Computed values

1. amorphous HfO$_2$ bearing 6.7 OH groups per square nanometer, surface O atom (bonded to H and Hf, and to Al of the adsorbate; donating an H bond to O; 0.1 Å below the adsorbate-free surface's top heavy atom) beside intact adsorbed AlMe3, adsorbate coverage of 0.84 per nm²: HSE06 ΔSCF on r²SCAN+rVV10 geometries (remark: its lab check passed, but had no case like this; one small patch, and a learned potential made the glass; a bond of the surface opens) O 1s XPS binding energy referred to the vacuum level of the surface before adsorption and calibrated to a single measured peak 535.88 eV, O 1s BE shift from the substrate signal 1.53 eV
2. amorphous Al$_2$O$_3$ bearing 7.2 OH groups per square nanometer, surface O atom (bonded to H and 2 Al; donating an H bond to O; 2.5 Å below the adsorbate-free surface's top heavy atom) beside intact adsorbed SiHCl3, adsorbate coverage of 0.90 per nm²: HSE06 ΔSCF on r²SCAN+rVV10 geometries (remark: its lab check passed, but had no case like this; one small patch, and a learned potential made the glass; the surface is metastable, as it has a lower form; at best metastable, as a reacted form is lower; a bond of the surface opens) O 1s XPS binding energy referred to the vacuum level of the surface before adsorption and calibrated to a single measured peak 537.91 eV, O 1s BE shift from the substrate signal 1.92 eV
3. amorphous SiO$_2$ bearing 4.1 OH groups per square nanometer, O atom (in a molecule with no bond to the surface; bonded to C and Si; one of 2 alike) of intact adsorbed (3-aminopropyl)triethoxysilane, adsorbate coverage of 0.69 per nm²: HSE06 ΔSCF on r²SCAN+rVV10 geometries (remark: its lab check passed, but had no case like this; one small patch, and a learned potential made the glass; the surface is metastable, as it has a lower form) O 1s XPS binding energy referred to the vacuum level of the surface before adsorption and calibrated to a single measured peak 537.70 eV, O 1s BE shift from the substrate signal -0.47 eV
4. amorphous InGaZnO$_4$ bearing 6.9 OH groups per square nanometer, surface O atom (bonded to H and Ga, and to In of the adsorbate; donating an H bond to O; 1.9 Å below the adsorbate-free surface's top heavy atom; one of 2 alike) beside intact adsorbed InCl3, adsorbate coverage of 0.86 per nm²: HSE06 ΔSCF on r²SCAN+rVV10 geometries (remark: its lab check passed, but had no case like this; one small patch, and a learned potential made the glass; the surface is metastable, as it has a lower form; partly dissociated, with a bond stretched by over 18%; a bond of the surface opens) O 1s XPS binding energy referred to the vacuum level of the surface before adsorption and calibrated to a single measured peak 535.76 eV, O 1s BE shift from the substrate signal 1.22 eV
5. bare Ir(111) slab, O atom (in O2; bonded to O, and to 2 Ir of the surface) of reacted O3 (split into O2 (on Ir) and O (on Ir)), adsorbate coverage of 0.98 per nm²: r²SCAN ΔSCF on r²SCAN+rVV10 geometries (remark: other products may be lower) E$_B$(O 1s) (E$_F$ = 0, calibrated to one experimental line) 531.25 eV